First-principles data

Within r2SCAN, Rb₂IrBr₅ (P4/mmm) (using the Cs₂IrBr₅ cell parameters) is found to have a computed energy band gap of 0.00 eV.
Within LDA+SOC, titanium(IV) selenide (TiSe₂) (P6₃mc) is found to have a DOS within ~0.2 eV of EF of 0.364 states/eV per atom.